DFT results

When a (110) slab of VInF3 (space group C2/m) (11.1 Å thick film) is calculated with HSEsol, the vacuum work function is 3.93 eV.
When I substituting for Se in a sheet of Bi2S2Se (1 in 7) is calculated with HSE06 (remark: doubtful), the vacuum work function is 4.79 eV.
We ran BEEF-vdW on a (11-20) slab of BaIrNiZn (space group R3m) (4.3 Å thick film) and found that its vacuum work function is 3.67 eV.
When a (10-10) slab of Sc6RuGa2 (space group P-62m) (19.8 Å thick film) is calculated with HSE06, the vacuum work function is 3.25 eV.
We ran PBEsol on a (101) slab of PdZrAs2 (space group P4/nmm) (14.2 Å thick film) and found that its vacuum work function is 4.82 eV.
When a two-dimensional structure of PdTa2Te6 (space group C2/m) (2 ML) is calculated with HSE06 (remark: doubtful), the vacuum work function is 4.85 eV.
We ran r2SCAN on a (110) slab of Mg2ZrRh (space group P4mm) (9.2 Å thick film) and found that its vacuum work function is 3.87 eV.
We ran HSE06 on a (101) slab of Ba3Mg2 (space group P4/mmm) (4.2 Å thick film) and found that its vacuum work function is 2.54 eV.
We ran r2SCAN on a (001) slab of AuCu2 (space group I41/amd) (17.2 Å thick film) and found that its vacuum work function is 4.82 eV.
When a (100) slab of ordered Sb2Se0.5Te2.5 (space group Imm2) (6.5 Å thick film) is calculated with HSE06, the vacuum work function is 4.66 eV.
When a (001) slab of Ta6RhPt5 (space group Immm) (5.9 Å thick film) is calculated with SCAN+rVV10, the vacuum work function is 4.79 eV.
When a (110) slab of MgZrPdCu (space group F-43m) (13.6 Å thick film) is calculated with PBEsol, the vacuum work function is 3.83 eV.